Calculated properties

monoclinic ZrO2 in P21/c, C on O's site next to C on O's site, charge +1, spin 1/2, on the O site with 3 Zr at a mean 2.09 Å and the O site with 3 Zr at a mean 2.09 Å, about C1 symmetry, nucleus: Zr with 6 O at 2.04 to 2.29 Å and 1 C at 2.36 Å, 3.27 Å from the atom with the most spin by HSE06 (remark: not checked against measurements) => ⁹¹Zr quadrupole coupling constant C_Q -26.6 MHz, electric field gradient asymmetry parameter 0.59
ordered Hf₀.₅Zr₀.₅O₂ in Pc, no. 7, complex formed by a lanthanum-on-zirconium substitution and a tungsten-on-hafnium substitution, polar orthorhombic phase, Hf and Zr in alternate (001) planes, charge 0, spin 1/2, about C1 symmetry, nucleus: Zr with 7 O at 2.03 to 2.26 Å, 3.46 Å from the atom with the most spin by HSE06 (remark: not checked against measurements) => ⁹¹Zr quadrupole coupling constant C_Q 24.4 MHz, electric field gradient asymmetry parameter 0.26